First-principles data

formula  case  functional  remark  result
V_O with added N near the a-HfO2/a-In3GaZn2O8 interface  0.5 Å into the amorphous In3GaZn2O8 from interface 2  TASK  one site in one model; the glass itself may hold the carrier; the defect moves or rebonds away from this site; the same calculation in HSE06 missed its lab check  transition level above valence band of amorphous In3GaZn2O8 (+5/+1) 0.70 eV
oxygen interstitial close to the amorphous Al2O3/amorphous In3GaZn2O8 interface  2.9 Å into the amorphous Al2O3 from interface 2, bonded to 2 Al + 1 In at charge +2, bonded to 2 Al + 1 Zn at charge -2  HISS  one site in one model; includes a wider rearrangement of the stack; the defect moves or rebonds away from this site; not converged with the cell's size; its depth differs with its charge; the same calculation in HSE06 missed its lab check  transition level above valence band of amorphous In3GaZn2O8 (0/-2) 1.89 eV